Simulation summary

We ran DFT (r2SCAN) on infinite-layer SrCuO2 (at a pressure of 2 GPa) and found that its average DOS within approximately ±0.2 eV of the Fermi level is 0.172 states/eV per atom and its average vF is 6.945 10⁵ m/s.
When Ge2Sn3C3 (Pm) (+0.75% uniaxial strain along [100]) is calculated with hybrid DFT (HSE06), the average DOS within approximately ±0.2 eV of the Fermi level is 0.022 states/eV per atom.
When CrMoO6 (P4/mmm) (at a pressure of 7.5 GPa) is calculated with DFT (r2SCAN), the average DOS within approximately ±0.2 eV of the Fermi level is 0.429 states/eV per atom.
We ran DFT-PBEsol on TiMoCo3Pt3 (P-4m2) ((001) biaxial strain, ε = -1.5%) and found that its average DOS within approximately ±0.2 eV of the Fermi level is 0.940 states/eV per atom, its spin polarization around the Fermi energy is -40.13 %, its largest atomic spin magnetic moment is 1.313 μB, its E_strain is 7.652 meV per atom and its ⟨σ∥⟩ (tension positive) is -6.163 GPa.
We ran WC on W2AlPt (Pmmm) and found that its average DOS within approximately ±0.2 eV of the Fermi level is 0.516 states/eV per atom and its average vF is 3.527 10⁵ m/s.
We ran v2-sregTM on SrAuAs (P-6m2) ((0001) biaxial strain, ε = +1.6%) and found that its average DOS within approximately ±0.2 eV of the Fermi level is 0.048 states/eV per atom.
When Sr2CuO2Cl2 (I4/mmm) (+3% uniaxial strain along [110], other dimensions held) is calculated with DFT (LDA), the average DOS within approximately ±0.2 eV of the Fermi level is 0.142 states/eV per atom, the E_strain is 8.823 meV per atom and the axial stress under uniaxial loading (tensile positive) is 5.573 GPa.
When Lu4SiSe3 (I4/mmm) is calculated with hybrid DFT (HSE06), the average DOS within approximately ±0.2 eV of the Fermi level is 0.255 states/eV per atom.
When TmZnIn (P63/mmc) is calculated with optPBE-vdW, the average DOS within approximately ±0.2 eV of the Fermi level is 2.945 states/eV per atom, the spin polarization around the Fermi energy is -84.40 % and the largest atomic spin magnetic moment is 1.275 μB.
When FeCoNi2 (I4/mmm) ((001) biaxial strain, ε = -1.2%) is calculated with optPBE-vdW, the average DOS within approximately ±0.2 eV of the Fermi level is 0.617 states/eV per atom, the average vF is 3.608 10⁵ m/s, the spin polarization around the Fermi energy is -48.18 %, the largest atomic spin magnetic moment is 2.701 μB, the E_strain is 3.304 meV per atom and the ⟨σ∥⟩ (tension positive) is -4.009 GPa.
When Zr2AgNi3In2 (P-4m2) is calculated with DFT-PBEsol, the average DOS within approximately ±0.2 eV of the Fermi level is 0.664 states/eV per atom, the Hill-averaged shear modulus GH is 48.95 GPa, the Young's modulus (Voigt–Reuss–Hill average) is 132.1 GPa, the elastic modulus C11 is 226.3 GPa, the elastic modulus C12 is 86.00 GPa and the elastic modulus C13 is 127.5 GPa.
When Si4CSn3 (Pmm2) ((001) biaxial strain, ε = -1%) is calculated with DFT-PBEsol, the average DOS within approximately ±0.2 eV of the Fermi level is 0.198 states/eV per atom, the E_strain is 1.733 meV per atom and the ⟨σ∥⟩ (tension positive) is -1.173 GPa.
When PtPdSi2 (P4/mmm) is calculated with DFT (LDA), the average DOS within approximately ±0.2 eV of the Fermi level is 0.361 states/eV per atom and the average vF is 8.702 10⁵ m/s.
When CoNi3Ge2 (P4mm) (+2.4% biaxial (001) strain at constant perpendicular cell length) is calculated with DFT (r2SCAN), the average DOS within approximately ±0.2 eV of the Fermi level is 0.704 states/eV per atom, the E_strain is 15.36 meV per atom and the ⟨σ∥⟩ (tension positive) is 8.247 GPa.
We ran optPBE-vdW on Ru2RhAl (P4/mmm) and found that its average DOS within approximately ±0.2 eV of the Fermi level is 1.329 states/eV per atom, its average vF is 2.873 10⁵ m/s, its Hill-averaged shear modulus GH is 79.36 GPa, its Young's modulus (Voigt–Reuss–Hill average) is 213.3 GPa, its elastic modulus C11 is 392.5 GPa and its elastic modulus C12 is 99.40 GPa.
We ran WC on WMnPd4 (P4/mmm) (remark: not the ground state) and found that its average DOS within approximately ±0.2 eV of the Fermi level is 0.559 states/eV per atom, its spin polarization around the Fermi energy is 3.65 % and its largest atomic spin magnetic moment is 3.866 μB.